4H(b)-tantalum(IV) selenide, ε_[11$\bar{2}$0] = -0.8%, uniaxial | vdW-DF2 | calculated E$_{g}$: 0.00 eV [expt.: unstrained TaSe2 (2H, P63/mmc): band gap 0 eV (a metal, no gap)]
Tl4O5Te (I4/m) | HSE06 | calculated E$_{g}$: 2.04 eV
Mn6PtPd (Fm-3m) | PBEsol+SOC | calculated E$_{g}$: 0.00 eV
1T-titanium disulphide (P$\bar{3}$m1, #164) | HSE06+D3(BJ) | calculated E$_{g}$: 0.37 eV [expt.: band gap 0.2 eV (approximate, degenerate semiconductor)]
AlAsB$_{3}$N$_{3}$ (Pmm2, #25) | HSE06 | calculated E$_{g}$: 0.00 eV
B$_{6}$LaNi$_{12}$ (R$\bar{3}$m, #166) | HSE06 | calculated E$_{g}$: 0.00 eV [expt.: B6LaNi12 (phase not stated): band gap 0 eV (a metal, no gap)]
AlSr$_{6}$Zn (Cmmm, #65) | HSE06 | calculated E$_{g}$: 0.00 eV
ordered AlAs$_{0.75}$Sb$_{0.25}$ (P$\bar{4}$m2, #115) | Hartree-Fock | calculated E$_{g}$: 6.81 eV
HfNbS3Te (P3m1), +1.5% uniaxial strain along [1-100] | revTPSS | calculated E$_{g}$: 0.00 eV
disodium peroxide (NaO) (Cmce, #64) | PBEsol | calculated E$_{g}$: 2.40 eV
Bi$_{2}$Li$_{2}$O$_{2}$SSe (P4mm, #99) | revM11 | calculated E$_{g}$: 6.76 eV
Ca$_{2}$O$_{5}$Ti$_{2}$ (P4/mmm, #123) | LAK | calculated E$_{g}$: 0.00 eV